Calculated properties

Task: estimate the DFT (r2SCAN) result for GeS2Se2Si (C2) (C2-type order, 50% pairs of dissimilar atoms).
Answer: ρ_calc 3.521 g/cm³, ⟨dNN⟩ 2.201 Å, cell length a 8.191 Å, lattice parameter b 9.088 Å, unit-cell edge length c 8.181 Å and conventional unit cell angle β 90.00 deg

Q: What does MACE-MPA-0 (machine-learned potential) give for Ag4CuNiSb2 (Pmm2)?
A: The formation energy from the elements is 0.09 eV/atom.

Q: What does GFN1-xTB (tight binding) give for 4H-CGe (P6_3mc) (+2% biaxial (0001) strain at constant perpendicular cell length)?
A: The electron effective mass m* is 0.31 mₑ.

Task: estimate the DFT-PBEsol result for K3Nb2O9Ta (P4mm).
Answer: average volume per atom 12.8 A^3/atom

Q: What does DFT-PBEsol give for CrNiO4 (Cmcm)?
A: The maximum spin magnetic moment on a single atom is 1.381 Bohr magnetons.

Q: What does PET-OMat-S (machine-learned potential) give for CdPb3SeTe3 (Pmmm)?
A: The lowest zone-center optical phonon frequency (negative if imaginary) is -44.69 cm-1.

Q: What does DFT-PBE give for Cr3Pt5Ta4 (Amm2)?
A: The cell length a is 8.046 Å, the lattice parameter b is 5.218 Å and the unit-cell edge length c is 8.956 Å.

Task: estimate the SevenNet-l3i5 (machine-learned potential) result for AlAs4In4P (Cm).
Answer: average volume per atom 27.7 A^3/atom

Q: What does SevenNet-l3i5 (machine-learned potential) give for O6ScSn2Ta (Pmm2)?
A: The formation energy from the elements is -2.30 eV/atom.

Q: What does DFT-PBEsol give for As2GaSb (R3m)?
A: The ρ_calc is 5.088 g/cm³, the ⟨dNN⟩ is 2.524 Å, the cell length a is 3.960 Å, the unit-cell edge length c is 24.61 Å and the average distance from the Sb site to its 4 nearest neighbors is 2.889 Å.

Q: What does DFT-PBE give for AuPd3Sn2 (P-3m1)?
A: The density of electronic states g(E) within roughly 0.2 eV on either side of the Fermi level is 0.347 states/eV per atom.

Q: What does DFT-PBE give for SiSn3 (P3m1)?
A: The average volume per atom is 32.2 A^3/atom.

Task: estimate the SevenNet-l3i5 (machine-learned potential) result for GeO6Ti2 (C222).
Answer: formation energy from the elements -2.55 eV/atom

Task: estimate the PET-OMat-S+D3(BJ) (machine-learned potential) result for In2SeS (P-6m2).
Answer: elastic constant C44 10.60 GPa

Q: What does DFT (LDA) give for KAs4O6I (P6/mmm)?
A: The lowest zone-center optical phonon frequency (negative if imaginary) is 48.04 cm-1.

Task: estimate the DFT-PBEsol result for Ge2HfSi2Ta (C2).
Answer: average volume per atom 15.7 A^3/atom

Q: What does LAK give for F6KRb2V (Fm-3m) (uniaxial [111] strain of -3.6%)?
A: The density of electronic states g(E) within roughly 0.2 eV on either side of the Fermi level is 0.558 states/eV per atom, the DOS spin polarization near EF is 100 % and the maximum spin magnetic moment on a single atom is 1.864 Bohr magnetons.

Q: What does DFT-PBEsol give for O6Pb2TiZr (P4mm) (uniaxial [110] strain of -1%)?
A: The calculated minimum vertical band gap is 2.084 eV.

Task: estimate the DFT-PBE result for HfO4Ti (P-4m2).
Answer: cell length a 3.507 Å, unit-cell edge length c 5.245 Å, ρ_calc 7.475 g/cm³ and ⟨dNN⟩ 1.988 Å
In the lab, HfO4Ti (Pbcn) shows a density of 7.21 g/cm³.

Task: estimate the PBE+U result for AgFeNbO4 (P4_122).
Answer: average volume per atom 13.2 A^3/atom

Q: What does DFT-PBE give for O4SiSn (Cmmm) (biaxially strained by -1.5% in the (100) plane)?
A: The calculated energy gap is 2.38 eV.

Q: What does MACE-MPA-0 (machine-learned potential) give for CaO4Zn3 (I-42m)?
A: The formation energy from the elements is -1.90 eV/atom.

Task: estimate the DFT-PBE result for F6In2MoRb (Fm-3m).
Answer: average volume per atom 20.8 A^3/atom

Task: estimate the DFT (r2SCAN) result for CsCl-type CsAu (Pm-3m) (at 6 GPa).
Answer: calculated energy gap 0.97 eV
As measured, CsAu (CsCl type, Pm-3m) at ambient pressure has an optical gap of 2.6 eV (298 K).

Task: estimate the DFT-PBE result for N3Sc2Y (P-3m1).
Answer: average volume per atom 12.6 A^3/atom

Q: What does DFT (LDA) give for a free-standing 2D crystal of NbTe4W (both in-plane lattice constants changed by +2%)?
A: The work function is 5.24 eV.

Q: What does PBE+U give for Li4V5O12 (P-3)?
A: The cell length a is 5.105 Å and the unit-cell edge length c is 9.378 Å.

Q: What does DFT-PBEsol give for fluorite-type BaF2?
A: The static dielectric constant is 8.2.
When it is measured, the static permittivity is 7.32.

Q: What does DFT (r2SCAN) give for a free-standing 2D crystal of BrOV (both in-plane lattice constants changed by +1.5%)?
A: The maximum spin magnetic moment on a single atom is 1.887 Bohr magnetons.

Q: What does DFT-PBE give for Co3Ni2Si10 (R-3m) (-2.4% biaxial (11-20) strain at constant perpendicular cell length)?
A: The ⟨dNN⟩ is 2.257 Å, the distance from cobalt to the closest atom in its first coordination shell is 2.221 Å and the maximum first-shell bond length around cobalt is 2.312 Å.

Q: What does AM05 give for Cl3Li2N3NaSc3 (Cm) (biaxially strained by -1.2% in the (010) plane)?
A: The calculated minimum vertical band gap is 3.538 eV.

Task: estimate the DFT-PBE result for GeNi2Y (Pnma).
Answer: cell length a 7.140 Å, lattice parameter b 6.504 Å and unit-cell edge length c 5.496 Å